Calculated properties

We ran r²SCAN on the bcc Mo Σ57 (227)[1-10] symmetric tilt grain boundary (remark: not checked against measurements; the work of separation may be too high; may not be converged) and found that its work of separation is 4.49 J/m².
We ran GGA-PBEsol on a Σ = 13 (431)[-111] symmetrical tilt grain boundary decorated with aluminum in face-centred cubic Cu (1.02 solute atoms/nm²) (remark: the same calculation in r2SCAN missed its lab check) and found that its segregation energy from its most stable site in bulk Cu (negative if bound) (most stable site) is -0.24 eV.
We ran HSE06-D3(BJ)//r2SCAN+rVV10 on the reaction S-H* + Hf(NMe2)4 → S-Hf(NMe2)3* + HNMe2 (first ligand exchange) on Ge(100)-(2×1):SH,H with one SH and one H per dimer and the SH groups aligned along one side of the row (surface supercell of 1.28 nm²) (remark: r2SCAN+rVV10 missed its lab check on barriers; a barrierless path may exist; the reference surface relaxed to a lower form) and found that its activation barrier (from the adsorbed state) is 0.04 eV, its transition-state energy (relative to the separated reactants) is -0.72 eV, its reverse barrier (from the adsorbed products) is 0.96 eV and its overall barrier (largest rise from any state to a later one, desorption included) is 0.40 eV.
When an In atom (bonded to 4 O; 2.48 Å from the defect) at an O vacancy holding two H (charge +2; as one H on metal and a hydroxyl; the missing O was bonded to 3 In and 1 Ga; nearest metals In at 2.1 Å, Ga at 2.1 Å, In at 2.4 Å, In at 2.6 Å and In at 3.3 Å) in amorphous oxide of In and Ga in the atomic ratio 2:1 is calculated with LAK on r2SCAN geometries (remark: such values missed their lab check, which had only other elements; a learned potential made the glass), the quadrupole coupling C_Q of ¹¹⁵In is -209 MHz.
We ran r²SCAN on Nb_Cu in CuAl2 (space group I4/mcm) and found that its relaxation volume (192-site supercell) is 15.6 Å³, its distance from the defect atom to the nearest Cu atom is 2.49 Å and its Bader charge of the Nb defect atom is -0.85 e.
We ran r²SCAN on an In atom (neighbours O at 2.14, 2.16, 2.19, 2.22, 2.23 and 2.36 Å; nearest metal Ga at 3.00 Å; 4.99 Å from the defect) at an O vacancy (charge +1; the missing O was bonded to 1 In and 2 Zn; nearest metals Zn at 2.1 Å, Zn at 2.2 Å, In at 2.2 Å, Zn at 3.5 Å and In at 5.0 Å) in low-density amorphous structure of InGaZnO4 at 5.24 grams per cubic centimetre (remark: a learned potential made the glass; this form is never the stable one in HSE06) and found that its net s spin on the atom (in its PAW sphere) is 0.010 electrons, its net p spin on the atom (in its PAW sphere) is 0.004 electrons and its net d spin on the atom (in its PAW sphere) is 0.001 electrons.
We ran RPBE on r2SCAN geometries on diffusion of interstitial Al in VN (space group P-6m2) (remark: not checked against measurements) and found that its migration barrier (in all three dimensions) is 2.29 eV and its solution energy at the highest saddle (against bulk Al) is 10.49 eV.
We ran B3LYP-D4/C-PCM with no outer waters on aqueous [GaF6]³⁻ (octahedral, singlet) and found that its zero-point energy is 26.1 kJ/mol, its harmonic wavenumber of the symmetric stretch of the bonds to Ga is 467 cm-1 and its coordination number of Ga is 6.
When P on Si's site next to a vacancy of Si in 4H-SiC (space group P63mc) (4H polytype, charge 0, spin 3/2, on the hexagonal site of Si and the quasi-cubic site of Si, about Cs symmetry, nucleus: Si with 4 C at 1.84 to 1.90 Å, 3.71 Å from the atom with the most spin, mean of 2 alike) is calculated with r2SCAN on HSE06 geometries (remark: the isotropic part lacks core polarization), the isotropic ²⁹Si hyperfine coupling a is 9.61 MHz and the axial ²⁹Si hyperfine coupling b (A∥ = a + 2b) is -0.19 MHz.
When BaZrO3 crystallized in a perovskite lattice ((001) film at +3% biaxial strain, space group Ima2) is calculated with r2SCAN+rVV10 (remark: not checked against measurements; its symmetry isn't settled), the strain energy relative to the stress-free cell is 136.5 meV per formula unit and the mean in-plane stress (positive if tensile) is 9.4 GPa.
When the reaction CHCHCHCHC* → CHCHCH* + CHC* on Si-terminated PtSi(011) (axes b < a < c) is calculated with rev-vdW-DF2 (remark: not checked against measurements; the surface itself rearranges), the reaction energy (each species adsorbed separately) is 0.41 eV.
When an F atom (in CF2; bonded to C; one of 2 alike) of reacted CF2 (inserted into a surface Ge-Si bond) on Si0.5Ge0.5(100)-2×1 with 1 ML of H (one on every dimer atom) (surface coverage 0.82 nm⁻²) is calculated with HSE06 ΔSCF on r2SCAN+rVV10 geometries (remark: not checked against measurements; one random arrangement of the alloy; other products may be lower), the core-level F 1s binding-energy shift (relative to F bonded to C in gaseous CF2) is -4.81 eV.
We ran LAK on r2SCAN geometries on GaAs (F-43m) with Ge on 6.25% of the Ga sites (1.4×10²¹ cm⁻³) (periodic array of neutral dopants, at the undoped r2SCAN lattice, no spin-orbit coupling) (remark: the same calculation in HSE06 missed its lab check) and found that its rise of the absorption edge (undoped host with as many electrons in rigid bands) is 0.758 eV, its optical effective mass (undoped host with as many electrons in rigid bands) is 0.249 m_e and its unscreened plasma energy (undoped host with as many electrons in rigid bands) is 2.76 eV.
We ran rev-vdW-DF2//r2SCAN+rVV10 on HCl adsorbed on fluorinated rutile TiO2(110) with 5.2 terminal and 5.2 bridging F per nm² (molecular adsorbate, areal density 0.87 nm⁻²) (remark: not checked against measurements; depends on the slab's thickness; the surface is metastable, as it has a lower form) and found that its adsorption energy (negative if bound) is -0.17 eV.
We ran LAK on Cu3Al (space group Pmmn) (with the a axis shorter than b) (remark: not checked against measurements) and found that its ballistic conductance per area (across the (111) plane) is 0.970 ×10¹⁵ S/m² and its ballistic conductance per area (mean over all planes) is 0.960 ×10¹⁵ S/m².
We ran transition-state theory on optB88-vdW//r2SCAN+rVV10 on the reaction [C2H2O2]H* + RuO4 → [C2H2O2]ORuO2(OH)* at a full inhibitor layer of acetic acid (bound by AcOH + OH* → C2H3O2* + H2O; 3.4 per nm²), less one molecule per cell, on amorphous SiO2 with 4.1 OH per nm² (1.45 nm² cell, gas at 10 Pa) (remark: not checked against measurements; one patch of a glass that a learned potential made; the slab has a lower form; with estimated vibrations) and found that its log10 of the net rate per site in s⁻¹, ignoring competing reactions (150 °C) is -9.1, its log10 of the net rate per site in s⁻¹, ignoring competing reactions (250 °C) is -7.5 and its log10 of the net rate per site in s⁻¹, ignoring competing reactions (350 °C) is -6.3.